Simulation summary

compound  symmetry  theory  magnetic moment per atom [μB per atom]
Gd3TiSb5  P63/mcm, no. 193  PBE+U  0.79